DFT results

| Compound | Symmetry | System | measured | Theory | Computed Eg [eV] |
|---|---|---|---|---|---|
| BaLaAu2Zn2 | P-3m1 | - | - | HSE06 | 0.00 |
| HfZrMoCo | P4mm | - | - | LDA | 0.00 |
| KAlO2 | Pna21 | - | - | HSE06 | 5.60 |
| MgCd2HgSSe3 | Pm | - | - | r2SCAN | 0.94 |
| Sn3Ge3Se2Te4 | Cm | - | - | PBE0 | 0.99 |
| B2AsP | P-4m2 | - | - | r2SCAN0 | 2.57 |
| KAlS3 | Cmc2_1 | constrained to the KTlS3 lattice | - | HSE06 | 1.36 |
| PdAg5 | Cmmm | +1.6% equibiaxial strain in (100) | - | MS-B86bl | 0.00 |
| Te | P3_121 | - | band gap 0.34 eV (hexagonal) | HSE06 | 0.79 |
| YScIn2N4 | R-3m | at 10 GPa | - | GW (G0W0 from r2SCAN) | 2.94 |
| LiAlI4 | I-4 | - | - | r2SCAN | 4.18 |
| ReAlSn | P4/nmm | - | - | HSE06 | 0.65 |
| GeAs4STe6 | P-3m1 | - | - | LDA | 0.30 |
| Ga3AlP2N2 | Amm2 | - | - | r2SCAN0 | 1.33 |
| TiTeSe | Cm | - | - | r2SCAN+D3(BJ) | 0.00 |
| FrCsTiCl6 | F-43m | - | - | DD-r2SCANH | 5.32 |